Formula	Space group	Method	Remark	net spin moment [Bohr magnetons per atom]
LiAs3Se5	P-1	r2SCAN	-	0.00
half-Heusler LiCdAs	F-43m	r2SCANh	-	0.00
ZrV2N2	R-3m	PBE	-	0.00
orthorhombic Ag2BaSnTe4	I222	r2SCAN	-	0.00
orthorhombic LaScS3	Pnma	r2SCAN	-	0.00
monoclinic CaSc2ThO6	P21/m	r2SCAN	-	0.00
rhombohedral FeCrO3	R3c	HSE06	-	0.00
tetragonal KCeTiO4	P4/nmm	r2SCAN+U	the magnetic order is undecided	0.14